Simulation summary

At the r2SCAN+D3(BJ) level, the Bi_Cd defect (3-fold site) in Cd₂PCl (P3m1, No. 156) (16.7% Bi doping) shows a computed widest gap in the density of states around E_F of 0.695 eV and a computed electronic gap between occupied and empty levels of 0.000 eV.